Computed values

When an O atom (bonded to 2 Ga and 1 Zn; 3.97 Å from the defect) at an O vacancy (charge +2; the missing O was bonded to 2 In and 1 Ga; nearest metals In at 2.2 Å, Ga at 2.3 Å, In at 2.4 Å, In at 3.3 Å and Ga at 3.6 Å) in InGaZnO$_{4}$ (amorphous, low density, 5.53 g/cm³) is calculated with HSE06 on r²SCAN geometries (remark: such values missed their lab check; a learned potential made the glass), the quadrupole coupling C_Q of ¹⁷O is 6.14 MHz.